Computed values

crystal, functional, remark, binding energy of the free neutral atom to the sheet (positive if bound) [eV]
free-standing 2H-MoS2 monolayer with an Fe interstitial inside the layer, rev-vdW-DF2, the same atoms are lower as another defect; its spin or shape changed in this method; not checked against measurements, 0.47
Si adatom defect in free-standing monolayer MoSe2 (2H phase), HSE06 hybrid DFT, the same atoms are lower as another defect; not checked against measurements, 1.03
isolated Sb adatom on an unsupported hBN monolayer, r2SCAN+rVV10, not checked against measurements, 0.17
N adatom on freestanding monolayer 1T-HfS2, r2SCAN+rVV10, the same atoms are lower as another defect; not checked against measurements, 1.67